c-BN:Si (F-43m) with Si_B on 1.56% of B sites, 1.3×10²¹ cm⁻³, periodic array of neutral dopants, at the undoped r2SCAN lattice, no spin-orbit coupling
functional: LAK on r²SCAN geometries
remark: not checked against measurements
height of the Fermi level above the conduction band bottom for rigid-band doping of the pure crystal to the same free-electron density: 0.467 eV
Fermi-level density of states N(EF) for the same number of electrons in rigid host bands: 4.5e+21 per eV per cm³

aqueous-phase scission of the silicon–oxygen bond in Si(OSiH3)F2-OSiH3 (a molecular model for SiO2) by the HF2⁻ ion, 1 further explicit water, etchant at 1 mol/L, an alternative to the lowest path found, associative path
functional: ωB97M-V/C-PCM//B3LYP-D4
remark: this method missed its lab check; with so few waters the barrier may be far off
activation free energy at 25 °C (largest rise from the reactants or any earlier minimum): 39.3 kJ mol⁻¹

beta-Ga2O3 in C2/m, nitrogen-lithium pair (N_{O}–Li_{i}), charge +1, spin 1/2, on the O site with 3 Ga at a mean 1.87 Å, about C1 symmetry, nucleus: Ga with 4 O at 1.82 to 1.88 Å, 3.41 Å from the atom with the most spin
functional: r²SCAN on HSE06 geometries
CQ(⁶⁹Ga): 17.2 MHz
net spin within the atom's Voronoi cell: -0.001 electrons

monoclinic ZrO2, carbon-silicon pair (CO–SiZr), charge -2, at a 4-fold site of O, C1 symmetry, local vibrational mode: the 2nd highest of 2
functional: HSE06 at r²SCAN's lattice
remark: its lab check passed, but had no case like this; the structure may be metastable in r2SCAN; may lie within the host's longitudinal optical band
harmonic vibrational wavenumber: 855 cm⁻¹

a-InGaO (In:Ga = 1:5), Ga atom (with a share of the trapped electrons; neighbours O at 1.89, 1.92 and 2.09 Å; nearest metal In at 2.66 Å; 2.71 Å from the defect) at interstitial H (charge -1; as a hydroxyl; nearest metals Ga at 2.5 Å, In at 2.7 Å, Ga at 2.7 Å, Ga at 2.9 Å and Ga at 2.9 Å)
functional: HSE06 on r²SCAN geometries
remark: such values missed their lab check; a learned potential made the glass; metals trap two of the electrons, and in HSE06 such forms are almost never as stable as charge +1
gallium-71 quadrupolar coupling C_Q: 20.3 MHz
ηQ: 0.40

2H-WSe2 (P63/mmc) substitutionally doped with oxygen to 6.7×10²⁰ cm⁻³ (2.08% of the selenium sites), bulk layered crystal, periodic array of neutral dopants, at the undoped r2SCAN+rVV10 lattice, no spin-orbit coupling
functional: HSE06 on r²SCAN+rVV10 geometries
remark: not checked against measurements
rms electron–impurity matrix element times supercell volume at momentum transfer 0.64 Å⁻¹, 0.01 eV from the band edge: 27 eV Å³

gas-phase dissociative ionization e⁻ + VHEt3 → VEt3 + H⁺ + 2 e⁻
functional: CCSD(T)//ωB97X-D3(BJ)
remark: not checked against measurements; some of this molecule's thresholds have a large triples correction
thermochemical threshold at 0 K: 15.87 eV

single Pd adatom, θ-TaN(0001) with full NH coverage in place of the next N, unreacted with the surface
functional: r²SCAN+rVV10
remark: this method missed its lab check; the program warned about an electronic state; the slab's magnetism may be an artefact; an idealized termination
adatom adsorption energy vs. free atom, sign chosen so that positive means bound: 1.37 eV

3R-MoS2 in R3m, iridium substitutional on molybdenum (IrMo)
functional: DD-RSH-CAM
no-phonon line energy for hole trapping by the defect in charge state -1: 0.79 eV
relaxation energy for hole capture in charge state -1: 0.29 eV
mean energy of the phonons coupled to hole capture by a centre of charge -1: 16 meV
classical barrier for nonradiative hole capture in charge state -1: 0.22 eV
emission peak energy for radiative hole capture in charge state -1: 0.51 eV
free-to-bound emission linewidth at room temperature (hole capture in charge state -1): 0.29 eV

SiH3CH3 adsorbed on the CH3-precovered Si-terminated Mo3Si(110) surface (7.4 CH3/nm²), 1.35 nm² cell
functional: rev-vdW-DF2
remark: this method missed its lab check on clean surfaces; the layer rearranges into a higher form than its reference, and a lower one may exist; the layer has a lower arrangement that the search missed
E_ads (negative if bound): -0.31 eV
ΔΔE_ads vs. clean surface (positive = weaker binding): 1.12 eV

single magnesium adatom on a bare InP(110) surface
functional: r²SCAN+rVV10
remark: this method missed its lab check on metal adatoms; one such structure, met by chance
adsorption energy of the atom from vacuum, after it has incorporated into or reconstructed the surface: -2.419 eV

Si(100)-(2×1), with one Cl on each dimer atom, Cl atom (in Cl2Si; bonded to Si; one of 2 alike) of reacted SiCl2 (turned into Cl3Si (with Cl from the slab, on Si)), coverage 0.85 per nm²
functional: r²SCAN on r²SCAN+rVV10 geometries
remark: other products may be lower
ground-state Bader charge of Cl: -0.72 e
final-state partial charge on Cl from Bader analysis, including the charge of the core hole: 0.01 e
screening electrons gained by the adsorbate with the core hole (Bader count, which overstates charge transfer): 0.50

adsorbed CH2CH2I on Mo(110) with preadsorbed Cl at 8.9 atoms/nm², 1.12 nm² cell
functional: optB88-vdW//rev-vdW-DF2
remark: the same calculation in rev-vdW-DF2 missed its lab check on clean surfaces; the layer rearranges into a higher form than its reference, and a lower one may exist
formation energy referenced to gas-phase CH4, HI and H2: 2.30 eV

ordered Ga0.75Al0.25P in P-43m, boron substitutional on aluminum (BAl), an ordered alloy
functional: DFT (r2SCAN)
QTAIM charge of the B atom with the defect in the 0 charge state: 0.56 e

Ge dangling bond backed by Ge_2O, with added SH, in the interface region of HfO2 on a Ge(001) substrate, 0.3 Å into the Ge from interface 2, the lower (001) face of Ge against HfO2
functional: HISS
remark: one site in one model; shallow levels aren't counted; a lower structure may be missing; the passivant also bonds to other atoms; a nearby site is lower; a lower state of another sort isn't counted
q(EF = E_VBM), Ge: 2 e
equilibrium charge state at EF = EC in Ge: 0.00 e

F diffusion toward the bulk at the Sc-terminated ScSi(010) surface, axes c < a < b, the most weakly bound atom of an adsorbed layer of 10.3 F atoms/nm² (6 per cell), with the others left on the surface, from its most stable site on the surface to that up to 2.15 Å deep
functional: RPBE + harmonic transition-state theory on rescaled rev-vdW-DF2 geometries and vibrations
remark: not checked against measurements; rough, as the saddle is mainly a motion of other atoms; the saddle leads to a state with another adatom moved
log₁₀ k (T = 200 °C, k in s⁻¹): 1.9
log₁₀ k (T = 300 °C, k in s⁻¹): 3.9
log₁₀ k (T = 400 °C, k in s⁻¹): 5.2